Simulation summary

1. Ag4Hg3Sn2Se9 [P1]: r²SCAN with spin–orbit coupling (remark: The undoped crystal's own electrons and holes change the coefficient by 10 μV/K or more up to 10¹⁸ per cm³ at 600 K and up to 10¹⁹ at 900 K, and the second set's often at heavier doping and lower temperature too. Those values, of which some even have their sign reversed, hang on the gap, and on giving electrons and holes the same relaxation time. r2SCAN usually makes a gap too narrow. HSE06 gives these bands a gap of 0.95 eV) thermoelectric power of the undoped crystal along its least conducting principal axis at 300 K -736 uV/K, thermoelectric power of the undoped crystal along its least conducting principal axis at 600 K -412 uV/K, thermoelectric power of the undoped crystal along its least conducting principal axis at 900 K -298 uV/K
2. Ru3Ba2O10 [#12]: r²SCAN V/N 13 Å³ per atom